{"formula": "YCoRuGe2", "sg": "I-4m2, #119", "xc": "r²SCAN+SOC", "DOS within ~0.4 eV of E_F [states/eV per atom]": 0.444}
{"formula": "In8P3As5", "sg": "R3m, #160", "case": "neutral As_P defect (site 2 of 3), pure-element reservoirs, 48-atom supercell", "xc": "PET-OMat-S+D3(BJ) (machine-learned potential)", "ΔE_f [eV]": 0.0}
{"formula": "Ba2CuO3", "sg": "Immm, #71", "case": "N_O defect (next to 2 Cu), 1 in every 15 substituted", "xc": "GGA-PBEsol", "substitution energy [eV]": 4.1}
{"formula": "Ge9C", "case": "thin (010)-oriented layer, ~8 Å thick", "xc": "GGA-PBEsol", "valence band maximum below the vacuum level [eV]": 4.6}
{"formula": "BaAgSn", "sg": "P4/nmm, #129", "xc": "PBEsol+SOC", "DOS within ~0.2 eV of E_F [states/eV per atom]": 0.663, "Hill shear modulus [GPa]": 17.28, "Hill-averaged Young's modulus [GPa]": 44.82, "c11 [GPa]": 73.75, "c12 [GPa]": 17.54, "c13 [GPa]": 23.62}
{"formula": "Mo3CrC4", "sg": "Imm2, #44", "xc": "MACE-MPA-0 (machine-learned potential)", "compression modulus [GPa]": 339}
{"formula": "NbCr2Se6", "sg": "C2/m, #12", "case": "neutral Vac_Cr defect, pure-element reservoirs, 27-atom supercell", "xc": "PET-OMat-S (machine-learned potential)", "remark": "doubtful: it includes the strain energy of another functional's geometry", "ΔE_f [eV]": 2.7}
{"formula": "Y8SbTe4Se3", "sg": "R-3m, #166", "case": "neutral Vac_Se defect, supercell of 32 atoms", "xc": "GGA-PBEsol", "DOS within ~0.4 eV of E_F [states/eV per atom]": 0.513}
{"formula": "Co3Pt5", "sg": "P4/mmm, #123", "xc": "BEEF-vdW", "remark": "doubtful: it includes the strain energy of another functional's geometry", "formation energy from the elements [eV per atom]": -0.1}
{"formula": "Co2Pd2Ni5 (100)", "sg": "C2/m, #12", "case": "d_slab = 10.2 Å", "xc": "GGA-PBEsol", "vacuum work function [eV]": 4.6}
{"formula": "RbCl2F", "sg": "Cm", "case": "(010) surface, 9.2 Å film", "xc": "r²SCAN", "mean nearest-neighbour distance [Å]": 2.224, "height difference between the highest and lowest nuclei in the film [Å]": 7.701, "smallest interatomic separation [Å]": 2.007}
{"formula": "SrRh2B2 (010)", "sg": "Fddd, #70", "case": "d_slab = 9.3 Å", "xc": "HSE", "calculated bandgap energy [eV]": 0.0}
{"formula": "CsCl-type YbIr (110)", "case": "d_slab = 6.9 Å", "xc": "HSE", "remark": "doubtful", "DOS within ~0.2 eV of E_F [states/eV per atom]": 1.111}
{"formula": "HfPt2Au", "sg": "P4/mmm", "case": "(110) surface, 7.3 Å film", "xc": "r²SCAN", "vacuum work function [eV]": 4.8}
{"formula": "WMoIrAg", "sg": "Pmma, #51", "xc": "PBEsol+DMFT", "largest lasting magnetic moment of any d shell in the paramagnetic regime [μ_B]": 0.101, "largest unscreened (instantaneous) d-shell local moment [μ_B]": 1.779, "mass enhancement factor": 1.061}
{"formula": "Mg13Mn (100)", "sg": "C2/m, #12", "case": "d_slab = 12.3 Å", "xc": "r²SCAN", "remark": "not the ground state", "net magnetic moment μ [μB per atom]": 0.3}
{"formula": "Y6Rh2AlIn5Ge4", "sg": "Amm2, #38", "xc": "PET-OMAD-S (machine-learned potential)", "aggregate shear-wave velocity V_S [km/s]": 2.622, "Debye temperature Θ_D from the average sound velocity [K]": 314.2}
{"formula": "IrPt3Ge4", "sg": "Pm, #6", "case": "neutral Ir_Pt defect (site 2 of 3), pure-element reservoirs, 32-atom supercell", "xc": "HSE", "remark": "doubtful: it includes the strain energy of another functional's geometry", "ΔE_f [eV]": 0.1}
{"formula": "YZr3", "sg": "P6_3/mmc, #194", "xc": "MGGAC", "calculated bandgap energy [eV]": 0.0}
{"formula": "CaSc2Zn9 (100)", "sg": "C2/m, #12", "case": "d_slab = 4.3 Å", "xc": "BLYP", "DOS within ~0.2 eV of E_F [states/eV per atom]": 0.979}
{"formula": "Mg3ZnV2O8", "sg": "R-3m, #166", "xc": "r²SCAN", "volume per atom [Å³/atom]": 10}
{"formula": "scandium orthoniobate (110)", "sg": "C2/m, #12", "case": "d_slab = 3.7 Å", "xc": "GGA-PBEsol", "conduction band minimum below the vacuum level [eV]": 3.1}
{"formula": "Ti2Pd2Ag", "sg": "P4/mbm, #127", "xc": "r²SCAN", "DOS within ~0.2 eV of E_F [states/eV per atom]": 0.809}
{"formula": "ZrTa2 (10-10)", "sg": "P6_3/mmc, #194", "case": "d_slab = 14.4 Å", "xc": "r²SCAN", "mean nearest-neighbour distance [Å]": 2.862, "height difference between the highest and lowest nuclei in the film [Å]": 12.76, "smallest interatomic separation [Å]": 2.589}